* Cs3NaAg2Bi2 (Pm): r2SCAN+rVV10 me* along b 0.24 m_e, electron effective mass along the c axis 0.31 m_e, me* (⊥ bc) 0.37 m_e
* C32H26N2 (P-1): r2SCAN+rVV10 electron effective mass me* at 8° from c 4.1 m_e, effective electron mass along a direction 19° from [010] 8.2 m_e, me* at 15° from the (100) plane normal 25 m_e
* weberite InCuNa2F7: DFT-r2SCAN me* along b 6.8 m_e, electron effective mass along [100] 48 m_e
* ilmenite magnesium metatitanate: DFT-r2SCAN mn* parallel to the (001) plane 4.1 m_e, electron effective mass along the c axis 13 m_e